Computed values

- gas-phase protolysis Mo((CH3)3CN)2(N(CH3)2)2 + CH3CH(CH3)OH → Mo(CH3CH(CH3)O)((CH3)3CN)2(N(CH3)2) + HN(CH3)2: ωB97X-D3(BJ) H–N internuclear separation for the new bond in the second-listed product 1.01 Å, MBO of the newly formed H–N bond in product 2 0.98
- reactant complex of the gas-phase protolysis Hf(N(CH3)2)4 + HCOOH → Hf(N(CH3)2)3(HCOO) + HN(CH3)2, multiplicity = 1: ωB97X-D3(BJ) H–N distance (bond formed in the reaction) 1.63 Å, bond order (Mayer) of the H–N bond formed on going from reactants to products 0.16